Computed values

Formula  Space group  Functional  Result
Bi6PuO12  R-3  HSE06  computed direct gap E_g^dir 3.21 eV; computed band-gap energy (incl. SOC) 2.63 eV; computed minimum direct band gap with spin-orbit coupling 2.68 eV
scheelite-type W₂LaNaO₈  I4̄, #82  r²SCAN  La 5d orbital occupancy per atom 1.0; occupied La 5d band center relative to the valence band maximum -2.86 eV; La 4f orbital occupancy per atom 0.2; occupied La 4f band center relative to the valence band maximum -1.81 eV; W 5d orbital occupancy per atom 3.1; occupied W 5d band center relative to the valence band maximum -3.56 eV
SrPbO2  P21/m  r2SCAN+rVV10  valence-band density-of-states effective mass 4.2 m_e; VB effective density of states at room temperature 2.2e+20 per cm³; energy spacing of the two uppermost valence bands 0.11 eV
H₂S·2HF  P1, #1  r2SCAN+rVV10  hole mass m_h at 12 degrees from [101̄] 1.1 m_e; hole mass m_h at 17 degrees from [11̄1] 5.7 m_e; hole mass m_h at 15 degrees from [011] 8.0 m_e